First-principles data

formula & symmetry & case & functional & remark & result \\
\hline
gaseous Ni(PH2)Cl & - & - & PBE0-D3(BJ)//ωB97X-D3(BJ) & the singlet is spin-contaminated, so the true gap may be twice this & ΔE(triplet → singlet) 27.8 kJ mol⁻¹ \\
MoO$_2$I$_2$(ads) → MoOI$_2$(ads) + O(ads) on Mo(321) at a CH$_3$ precoverage of 7.2 nm⁻² & - & periodic surface cell of 1.11 square nanometres & harmonic transition-state theory on optB88-vdW//rev-vdW-DF2 & the same calculation in rev-vdW-DF2 missed its lab check on clean surfaces' barriers; the layer rearranges into a higher form than its reference, and a lower one may exist; the saddle has no imaginary mode on a rigid slab; the search may have missed a lower arrangement of the layer; may be too fast, as any rise to the separated fragments isn't counted & log10(k$_f$/s⁻¹) at 200 °C 6.2; log10(k$_f$/s⁻¹) at 300 °C 7.3; log10(k$_f$/s⁻¹) at 400 °C 8.0 \\
gaseous BBr3(py) & - & name: tribromo(pyridine)boron & binary-encounter-Bethe (BEB) theory on G0W0 levels//ωB97X-D3(BJ) & this method missed its lab check & total electron ionization (EI) cross-section maximum 28.3 Å² \\
amorphous SiO$_2$ with 1.4 × 10¹⁴ free OH groups/cm² & - & etch step (*O)2Si(OH)2 + H2O(g) → (*O)Si(OH)3 + *OH (H2O breaking the Si-O back bond, with a neighbouring group of the surface as the proton's relay; once the site has reacted with 1 H2O), at the silicon atom originally bound to oxygen at 1.61, 1.62, 1.63 and 1.63 Å, with the 1.63 Å bond being cleaved, 1.45 nm² slab model & rev-vdW-DF2//r²SCAN+rVV10 & r2SCAN+rVV10 missed its lab check on barriers; one patch of a glass that a learned potential made; one site of one small amorphous model; the surface is metastable, as it has a lower form & activation barrier relative to the adsorbed reactants 2.39 eV; saddle-point energy relative to the separated-reactant asymptote 1.83 eV; reverse barrier 2.00 eV \\
gaseous TiHF2 & - & name: difluorohydridotitanium & G0W0@ωB97X-D3(BJ)//ωB97X-D3(BJ) & not checked against measurements & vertical ionization energy from occupied level 1 (counted from the HOMO, degenerate levels as one) 9.5 eV; vertical ionization energy from occupied level 2 (counted from the HOMO, degenerate levels as one) 11.3 eV; vertical ionization energy from occupied level 3 (counted from the HOMO, degenerate levels as one) 11.5 eV; vertical ionization energy from occupied level 4 (counted from the HOMO, degenerate levels as one) 15.1 eV; vertical ionization energy from occupied level 5 (counted from the HOMO, degenerate levels as one) 15.4 eV; vertical ionization energy from occupied level 6 (counted from the HOMO, degenerate levels as one) 15.8 eV \\
AlN & - & boron-vacancy pair (B$_\text{Al}$–V$_\text{N}$), charge +3, Cs symmetry, local vibrational mode: the highest of 2 & r2SCAN meta-GGA & - & isotopic shift Δν in the harmonic approximation (¹⁰B relative to ¹¹B at the B atom of the defect) 28.7 cm^-1 \\
nitrogen-vacancy–fluorine complex near the interface of Si$_3$N$_4$-capped polar Al$_{0.25}$Ga$_{0.75}$N & - & in Al$_{0.25}$Ga$_{0.75}$N, 1.4 Å from the metal-polar Al$_{0.25}$Ga$_{0.75}$N(0001)/Si$_3$N$_4$ interface (no. 1) & r2SCAN meta-GGA & one site in one model; not checked against measurements & E$_b$ (>0 bound) vs. interstitial F at 6.0 Å in Al$_{0.25}$Ga$_{0.75}$N, E$_F$ = E$_{VBM}$(Al$_{0.25}$Ga$_{0.75}$N) 6.16 eV; binding energy (bound if positive) versus interstitial F at a depth of 6.0 Å in Al$_{0.25}$Ga$_{0.75}$N, Fermi energy at mid-gap of Al$_{0.25}$Ga$_{0.75}$N 3.43 eV; ΔE$_b$ (positive if bound) with respect to F_i 6.0 Å deep in the Al$_{0.25}$Ga$_{0.75}$N, E$_F$ = E$_{CBM}$(Al$_{0.25}$Ga$_{0.75}$N) 1.60 eV \\
the transition state of the gas-phase protolysis Mo(CH2CHCH2)4 + N2H4 → Mo(CH2CHCH2)3(NH2NH) + CH3CHCH2 & - & singlet path & ωB97X-D3(BJ) & - & absolute frequency of the imaginary mode 1224 cm^-1; overall charge on the first reactant's atoms by Hirshfeld (stockholder) partitioning 0.00 e \\
bixbyite In$_2$O$_3$ & - & nitrogen interstitial defect (N$_\text{i}$), overall spin moment 1 μB when the defect charge is +4, 0 μB when it is +3, metastable arrangement when it is +3 & HSE06 hybrid DFT & the same atoms are lower as another defect; such energies were too low in their lab check & E$_{em}$^vert (e⁻ capture, initial q = +4) 0.42 eV \\
gaseous Hf(SiH3)(NMe2)3 & - & name: tris(dimethylamido)(silyl)hafnium & binary-encounter-Bethe (BEB) theory on G0W0 levels//ωB97X-D3(BJ) & not checked against measurements & total electron-impact ionization cross section Q$_{ion}$(10 eV) 1.17 Å²; total electron-impact ionization cross section Q$_{ion}$(12 eV) 3.04 Å²; total electron-impact ionization cross section Q$_{ion}$(15 eV) 7.06 Å²; total electron-impact ionization cross section Q$_{ion}$(20 eV) 15.2 Å²; total electron-impact ionization cross section Q$_{ion}$(30 eV) 26.4 Å²; total electron-impact ionization cross section Q$_{ion}$(50 eV) 34.8 Å² \\
GaAs & - & magnesium-vacancy pair (Mg$_\text{Ga}$–V$_\text{As}$), charge +1, spin 1/2, about C3v symmetry, nucleus: Ga with 4 As at 2.45 to 2.46 Å, 7.8 Å from the atom with the most spin, mean of 6 alike & r²SCAN on HSE06 geometries & this charge is never the stable one; not fully relaxed; rough, as it's sensitive to the k-mesh; the isotropic part lacks core polarization; in a test radical the isotropic part was over 25% off the all-electron value & isotropic hyperfine parameter a(⁶⁹Ga) 13.1 MHz; axial hyperfine coupling constant b of ⁶⁹Ga (with A∥ = a + 2b) 0.47 MHz \\
Si(100)-(2×1):H (one H per dimer atom) & - & reaction Si-H* + W(NtBu)2(NMe2)2 → Si-NMe2* + WH(NtBu)2(NMe2) (ligand's swap with surface hydrogen), computational cell spanning 1.18 nm^2 & r²SCAN+rVV10 & its k-points omit Γ, so the gap may be too wide & calculated energy gap of the unreacted thin slab including surface states 1.69 eV; calculated thin-slab band gap including surface states at the transition state 1.62 eV; calculated thin-slab E$_g$ including surface states after reaction and desorption of any gaseous byproduct 1.59 eV \\
h-BN & P6$_3$/mmc & oxygen-silicon pair (O$_\text{N}$–Si$_\text{B}$), at the measured lattice, charge +1, spin 1/2, about Cs symmetry, nucleus: B with 3 N at 1.44 to 1.45 Å, 3.21 Å from the atom with the most spin, mean of 2 alike & HSE06 hybrid DFT & in a test radical the isotropic part was over 25% off the all-electron value & ¹¹B isotropic HFCC -1.73 MHz; ¹¹B anisotropic hyperfine constant b (A∥ = a + 2b) 1.08 MHz \\
aqueous conversion of [Pt(SO4)(OH)(H2O)2]⁻ (square planar, singlet, ligand bound by 1 sulfuryl O) to [Pt(SO4)(OH)(H2O)]⁻ (square planar, singlet, ligand bound by 2 sulfuryl O) & - & balanced by liquid water; ligand, in any protonation state: sulfate & ωB97M-V/SMD//B3LYP-D4 with no outer waters & not checked against measurements & ΔG⦵ at 25 °C 9.7 kJ mol⁻¹ \\
In:CdS in the wurtzite (P6₃mc) structure at [In] = 2.8×10²⁰ cm⁻³, i.e. 1.39% of the Cd sites & - & neutral dopants in a periodic supercell, lattice constants fixed at the undoped r2SCAN+rVV10 values, without SOC & LAK on r²SCAN geometries & the same calculation in HSE06 missed its lab check & optical effective mass along the c axis (undoped host, rigid bands, same electron concentration) 0.300 mₑ; free-carrier optical mass for light polarized perpendicular to c (rigid-band host, equal electron concentration) 0.325 mₑ \\
formation of the Cr(CO)$_3$(OH$_2$)⁻ product ion from gas-phase Cr(CO)$_4$(OH$_2$)⁻ by CO loss & - & - & ωB97M-V//ωB97X-D3(BJ) & not checked against measurements; the double hybrid and the other functionals disagree; a ground state's spin is unsure & energy change on dissociation at 0 K 1.82 eV \\
Ta2N & P-3m1 & free-standing 1.17 nm thick (01-11) film, 15 atomic layers, both faces Ta-terminated and cut 0.18 Å above the next N layer, 300 K, current along [2-1-10] & RPBE on rescaled r²SCAN geometries & not checked against measurements & ballistic electrical conductance per unit width with a rigid -0.2 eV shift of the Fermi level 6.80 G₀/nm; ballistic electrical conductance per unit width with a rigid -0.1 eV shift of the Fermi level 8.08 G₀/nm; ballistic electrical conductance per unit width with a rigid +0.1 eV shift of the Fermi level 9.64 G₀/nm; ballistic electrical conductance per unit width with a rigid +0.2 eV shift of the Fermi level 10.5 G₀/nm \\
Y adatom on W(110) & - & - & transition-state theory on r²SCAN+rVV10 & this method missed its lab check on barriers & hop frequency per pathway in the easiest direction at 25 °C 2.5e+07 s⁻¹; hop frequency per pathway in the easiest direction at 100 °C 2.4e+08 s⁻¹; hop frequency per pathway in the easiest direction at 250 °C 3e+09 s⁻¹; hop frequency per pathway in the easiest direction at 400 °C 1.3e+10 s⁻¹ \\
amorphous In-Ga-Zn oxide (In:Ga:Zn = 1:3:6) & - & O atom (bonded to 2 Ga and 2 Zn; 3.03 Å from the defect) at an O vacancy (charge 0; the missing O was bonded to 2 Ga and 2 Zn; nearest metals Ga at 1.5 Å, Zn at 1.6 Å, Zn at 2.3 Å, Ga at 2.7 Å and Ga at 3.5 Å) & r2SCAN meta-GGA & not checked against measurements; a learned potential made the glass; with the core hole its sign may differ & ΔE$_B$(O 1s, initial state) with respect to the pristine-film O average 0.77 eV; ΔE$_B$(O 1s, initial state) with respect to the same site in the defect-free cell -0.06 eV \\
amorphous In-Zn-O with In:Zn = 2:1 & - & O atom (bonded to 3 In; to 3 In and 1 Zn without the defect; 3.40 Å from the defect) at interstitial H (charge +1; as a hydroxyl; nearest metals In at 2.6 Å, Zn at 2.6 Å, In at 2.7 Å, In at 2.7 Å and In at 3.0 Å) & HSE06 on r²SCAN geometries & such values missed their lab check; a learned potential made the glass; includes a lasting rearrangement of the glass & ¹⁷O quadrupole coupling C_Q (eQV_zz/h) 3.27 MHz \\
missing O atom near the interface of an Al$_2$O$_3$ film on Si(001) & - & Si(001)/a-Al$_2$O$_3$, lower interface (#2), 2.3 Å into the Al$_2$O$_3$, bonded to 3 Al & TASK & one site in one model; one charge is only metastable; includes a wider rearrangement of the stack; the same calculation in HSE06 missed its lab check & trap energy E$_T$ − E$_V$ for the +1/0 transition, referenced to the Si valence band 1.24 eV \\
anatase (TiO$_2$) & - & nickel substitutional on titanium (Ni$_\text{Ti}$), spin magnetic moments of 2 and 1 μB in charge states +2 and +1, respectively & HISS & the same atoms are lower as another defect; the host also self-traps holes; such values missed their lab check & vertical absorption energy for exciting a valence band electron to the defect at charge +2 2.52 eV \\
surface step Si$_2$Cl$_6$* → SiCl$_2$SiCl$_3$* + Cl* on the Ni termination of δ-Ni$_2$Si(100) (cell axes b < a < c) covered beforehand with 1.9 PF$_3$ per nm² & - & periodic surface cell of 1.05 square nanometres & r²SCAN+rVV10//rev-vdW-DF2 & the same calculation in rev-vdW-DF2 missed its lab check on clean surfaces' barriers; any barrier to entering the layer is left out & E$_a$,app (from the gas-phase reactant) -1.08 eV \\
gaseous Co(vtms)(CO)2(NO) & - & name: dicarbonyl(nitrosyl)(vinyltrimethylsilane)cobalt & ωB97X-D3(BJ) & - & Hirshfeld charge on Co 0.04 e; Hirshfeld charge on the vinyltrimethylsilane ligand 0.05 e; Hirshfeld partial charge on each coordinated CO 0.02 e; Hirshfeld fragment charge, NO -0.13 e \\